{"formula": "cluster of 4 Cu atoms on Si(100)-(2×1) whose dimers each bear one NH2 group and one H atom, with the NH2 groups confined to one side of the row", "case": "minimum-energy configuration found, non-reacted with the surface", "xc": "r2SCAN+rVV10", "remark": "this method missed its lab check; an atom lies within the surface; rests on an intact structure that is metastable against reacting with the surface", "energy per atom relative to the bulk metal [eV]": 1.23, "binding energy per atom against free atoms (positive if bound) [eV]": 2.91, "energy to split into adsorbed clusters of 2 and 2 atoms [eV]": 0.88}